[MACE-MPA-0 (machine-learned potential)] Co2Ag (P4/mmm): lowest zone-centre optic mode frequency (negative when imaginary) = -122.6 cm^-1
[SevenNet-0 (machine-learned potential)] ordered Sn0.5Si0.5O2 (P2_1): mean atomic volume = 16.6 Å3/atom
[PET-MAD-S 1.6 (machine-learned potential)] ordered Cd0.5Zn0.5Se (R3m): Voigt–Reuss–Hill shear modulus = 20.10 GPa, VRH Young's modulus = 53.51 GPa, c11 = 81.92 GPa, c12 = 36.47 GPa, c13 = 36.11 GPa, c33 = 95.98 GPa
[vdW-DF] ZrWS4 (P-6m2): mean atomic volume = 21.8 Å3/atom
[PBEsol] Hf2Si2PI (P4mm), +1% [001] uniaxial strain (remark: doubtful): DOS near E_F (about ±0.2 eV) = 0.196 states/eV per atom
[GFN1-xTB (tight binding)] In4PAs3 (I-42m): c44 = 20.05 GPa
[PBE] GeSi2O6 (C222), at 2 GPa: a-axis lattice constant = 5.142 Å, b lattice parameter = 9.025 Å, unit cell dimension c = 5.679 Å, calculated density = 2.833 g/cm^3, mean NN distance = 1.632 Å, ΔV/V = -1.696 %
[r2SCAN] ordered Ga1.5Al0.5O3 (R3): mean atomic volume = 9.3 Å3/atom
[PBEsol] Ni2Cu5 (C2/m): minimum first-shell coordination distance d_min of Cu = 2.471 Å, longest Cu–neighbour distance in the first coordination sphere = 2.522 Å
[SevenNet-0 (machine-learned potential)] In2AlP2As (P3m1): mean atomic volume = 25.5 Å3/atom
[MACE-MPA-0 (machine-learned potential)] AgInBr2 (P-3m1), under biaxial strain of +1.5% in the (0001) plane: strain energy = 1.057 meV/atom, average in-plane normal stress (+ tensile, − compressive) = 0.357 GPa
[PBE] LaIn2Sn (P4/mmm), under biaxial strain of +1% in the (110) plane (remark: doubtful: the k-mesh, or the interpolation on it, may be too coarse): DOS near E_F (about ±0.2 eV) = 0.636 states/eV per atom, mean magnitude of the group velocity on the Fermi surface = 4.797 10⁵ m/s